According to HSE06 ΔSCF on r2SCAN+rVV10 geometries, an I atom (bonded to Ta; one of 5 alike) of intact adsorbed TaI5 on (101) surface of α-cristobalite SiO2 with a single-silanol density of 4.9 nm⁻² (adsorption density 0.61 nm⁻²) (remark: its lab check passed, but had no case like this) has a BE(I 3d5/2) relative to E_vac of the surface prior to adsorption (single-line experimental calibration) of 625.30 eV.